compound & space group & case & method & result \\
\hline
tetragonal thallium monoselenide & I4/mcm, no. 140 & - & r2SCAN meta-GGA & average effective mass of the heavier carrier 0.52 m_e \\
Sr$_{3}$RhC$_{3}$N$_{3}$ & P6$_{3}$/m, no. 176 & - & r2SCAN meta-GGA & density 3.97 g/cm^3; cohesion energy 5.54 eV atom⁻¹ \\
W$_{2}$Sr$_{3}$O$_{9}$ & C2/c, no. 15 & - & r2SCAN, of the electrons alone, at long wavelengths & refractive index n 2.085; refractive index anisotropy (Δn) 0.119 \\
Cu$_{2}$Zr & P6/mmm, no. 191 & - & a learned potential, Reuss's bound at 300 K, on a structure that the potential relaxed and DFT didn't & bulk modulus in the Reuss approximation at room temperature computed with a machine-learned force field 116.4 GPa \\
BPN2 & Pmn21 & temperature: 300, bands: hse06, carriers: holes, doping: 19 & r2SCAN's bands fitted to HSE06's (with spin-orbit coupling) & HSE06 band gap of the underlying bands, including spin–orbit coupling 2.47 eV \\
In$_{3}$Li$_{2}$ & R$\bar{3}$m, no. 166 & - & r2SCAN meta-GGA & volume per atom 22.1 Å^3/atom \\
Mg5InSi & P4/mmm & - & r2SCAN meta-GGA & ρ(300 K) 15.6 micro-ohm cm \\
Al$_{4}$GaW & P6$_{3}$22, no. 182 & - & DFT (PBEsol) & electrical resistivity of a square nanowire 8 nm wide at room temperature 32.3 micro-ohm cm \\